InGaAsBi (space group Pmm2) by DFT (PBEsol) → formation enthalpy -0.04 eV/atom
IrCu intermetallic (space group P4/mmm) by r2SCAN meta-GGA → computed band-gap energy 0.00 eV
barium strontium hafnium oxide (BaSrHf2O6) (space group P4/mmm) by PBE0@PBE → computed min. direct gap 6.408 eV
cesium lead tin bromide (CsPbSnBr5) (space group Fmmm) by DFT-LDA (remark: doubtful: it includes the strain energy of another functional's geometry) → formation enthalpy -1.33 eV/atom
ordered V3Al0.5In0.5 (space group Pm-3) by DFT (PBE) → crystal density 6.340 g/cc, nearest-neighbor distance averaged over all atoms 2.413 Å, unit-cell parameter a 4.894 Å, mean V-site bond distance (CN = 14) 2.845 Å
barium yttrium copper oxide (Ba2YCu3O8) (space group P4/mmm), under biaxial strain of +1.5% in the (100) plane, other dimensions fixed by AM05 → computed band-gap energy 0.00 eV
Si2GeO6 (space group C2), -0.8% biaxial strain in the (010) plane by HSE06@PBE → computed band-gap energy 6.51 eV
TiWCN (space group R3m), at 3 GPa by MS2 → average volume per atom 9.9 Å3/atom